Q: What does r2SCAN+rVV10 give for ZrO2:Ce (Pca2₁, Ce on 6.25% of cation sites) ((001) film, +1% epitaxial strain, one Zr30Ce2O64 SQS supercell)?
A: The density ρ is 6.017 g/cc and the effective polar phonon frequency ω_eff is 288 cm-1.

Q: What does ωB97X-D3(BJ) give for gaseous ZnEt2(SMe2)⁺ (doublet, cation of: (dimethyl sulfide)diethylzinc)?
A: The highest Hirshfeld spin population on one ethyl ligand is 0.74 and the Hirshfeld spin population on the dimethyl sulfide ligand is 0.02.

Task: estimate the transition-state theory on r2SCAN+rVV10 result for 3-hexyne adsorbed on OH/NH-covered β-Si3N4(0001), with 6.0 OH nm⁻² and 6.0 NH nm⁻² (cell footprint 1.50 nm², gas pressure set to 10 Pa) (remark: not checked against measurements; the slab has a lower form).
Answer: log₁₀ of the equilibrium fractional surface coverage of the undissociated molecule at 250 °C, reactions excluded -7.3

Task: estimate the HSE06 on r2SCAN geometries result for an In atom (bonded to 5 O; to 6 O without the defect; 2.54 Å from the defect) at interstitial H (charge +1; as a hydroxyl; nearest metals Ga at 2.3 Å, In at 2.5 Å, In at 2.8 Å, In at 3.1 Å and Zn at 3.2 Å) in amorphous InGaZnO4 (cooled at 3 K/ps) (remark: such values missed their lab check, which had only other elements; a learned potential made the glass).
Answer: ¹¹⁵In C_Q -136 MHz

Task: estimate the DFT (PBEsol) result for TiB (space group Pnma) (r2SCAN structure, axes b < c < a).
Answer: ballistic conductance per unit area across the (001) plane 0.558 ×10¹⁵ S/m², ballistic conductance per unit area across the (100) plane 0.519 ×10¹⁵ S/m², ballistic conductance per unit area across the (010) plane 1.02 ×10¹⁵ S/m², ballistic conductance per unit area across the (110) plane 0.944 ×10¹⁵ S/m², ballistic conductance per unit area across the (101) plane 0.536 ×10¹⁵ S/m² and ballistic conductance per unit area across the (011) plane 0.898 ×10¹⁵ S/m²

Q: What does r2SCAN meta-GGA give for an O atom (bonded to 1 In, 1 Ga and 1 Zn at 1.88 to 2.12 Å) in amorphous In-Ga-Zn-O (In:Ga:Zn = 1:1:4) (quenched sample no. 4, free of defects) (remark: such values missed their lab check; a learned potential made the glass)?
A: The ¹⁷O C_Q is -3.96 MHz and the asymmetry parameter η of the electric field gradient tensor is 0.80.

Q: What does r2SCAN+rVV10 give for monoclinic Hf0.5Zr0.5O2, space group P21/c (ε_xx = ε_yy = +2% referred to the polar phase's (001) plane, this phase's own lowest-energy orientation, one SQS realization, Hf16Zr16O64)?
A: The mean Bader charge on Hf atoms is 2.72 e, the mean Bader charge on Zr atoms is 2.69 e and the mean Bader charge on O atoms is -1.35 e.

Q: What does HSE06 ΔSCF on r2SCAN geometries give for a metal with a share of the trapped electrons at interstitial H (charge -1; with two electrons trapped on metals) in amorphous In-Ga-Zn-O (In:Ga:Zn = 5:1:6) (remark: not checked against measurements; a learned potential made the glass; without the cell's charged background, about 0.2 eV higher per unit of positive charge; most sites may ionize in a larger cell; some sites aren't minima in HSE06; most sites include a lasting rearrangement of the glass; most sites are probably less stable than at charge +1)?
A: The lowest Zn 2p chemical shift from the mean zinc binding energy in the defect-free film (7 sites where the atom is zinc) is -0.59 eV and the highest zinc 2p binding-energy shift among the 7 sites occupied by zinc, with that element's mean in the defect-free film taken as zero is 0.33 eV.

Task: estimate the harmonic transition-state theory on rev-vdW-DF2 result for CH3N(C)CH2CH2NC* → CH3N(C)CH2CHNC* + H* on Al/Co-terminated CoAl(110) (remark: this method missed its lab check on barriers).
Answer: log10 k_f(200 °C) in s⁻¹ 1.1, log10 k_f(300 °C) in s⁻¹ 3.2, log10 k_f(400 °C) in s⁻¹ 4.8 and log10 of the reverse reaction rate per site in s⁻¹ at unit coverages and 300 °C 2.2

Task: estimate the LAK on r2SCAN geometries result for bulk Si (Fd-3m) containing As_Si defects at a site fraction of 0.781% (3.9×10²⁰ cm⁻³) (periodic neutral impurities, r2SCAN lattice of the undoped host, spin-orbit coupling neglected) (remark: the same calculation in HSE06 missed its lab check).
Answer: E_F − E_VBM 1.269 eV, electron effective mass from the plasma frequency 0.350 mₑ and unscreened plasma frequency 1.24 eV

Q: What does TASK on r2SCAN geometries give for As-doped Si3Ge (P-4m2, 0.694% of Si sites substituted, 2.5×10²⁰ cm⁻³) (ordered alloy, periodic array of neutral dopants, site beside 2 Si and 2 Ge, at the undoped r2SCAN lattice, site symmetry mm2, no spin-orbit coupling) (remark: not checked against measurements; another form is close in energy, and other methods may prefer it; the sampled k-points may miss some valleys)?
A: The Fermi energy measured from the bottom of the conduction band in the dopant-free host with as many added electrons and a uniform neutralizing background is 0.299 eV.

Task: estimate the LAK ΔSCF on r2SCAN geometries result for a Ga atom (neighbours O at 1.78, 1.84, 1.85 and 1.86 Å; nearest metal Ga at 2.80 Å; 2.35 Å from the defect) at an O vacancy (charge +2; the missing O was bonded to 3 Ga; nearest metals Ga at 2.2 Å, Ga at 2.4 Å, Ga at 2.7 Å, Ga at 3.4 Å and Ga at 3.5 Å) in glassy Ga2O3 (remark: not checked against measurements; a learned potential made the glass; without the cell's charged background, about 0.2 eV higher per unit of positive charge).
Answer: Ga 2p core-level binding energy shift relative to the Ga average in the defect-free film 0.16 eV